PtSe2 [R-3m], two-dimensional structure, thickness of 3 layers / DFT-HSE06 / electron affinity 4.45 eV
GeSi6 [R-3m] / DD-r²SCANH / computed widest gap near the Fermi level 1.114 eV / computed gap between filled and empty levels 1.114 eV